Simulation summary

## Rb5(AsO4)(ClO4)2 (R3m)
r2SCAN+rVV10 results
ρ: 3.47 g/cc
decomposition energy (negative if stable): 59 meV per atom
atomisation energy per atom: 3.39 eV/atom

## CaNaSb (P-62m)
vdW-DF3-opt2 results
theoretical band gap: 0.95 eV

## PdSrKSb (Ama2)
r²SCAN results
volume: 30.0 Å³ per atom

## EuNa3Cl6 (R-3)
r²SCAN results
ρ: 2.63 g/cc
decomposition energy (negative if stable): 24 meV per atom
atomisation energy per atom: 3.48 eV/atom